Calculated properties

Compound & Theory & Remark & Result \\
\hline
Σ9 (114)[11̄0] STGB in fcc Cu & PBEsol & not checked against measurements; a lower structure may exist; may depend on the cell's size & separation work 3.29 J m-2 \\
the gas-phase dissociation GaH2(OMe) → GaH2 + OCH3 & r²SCAN-D4//ωB97X-D3(BJ) & not checked against measurements & BDE(0 K) 3.79 eV \\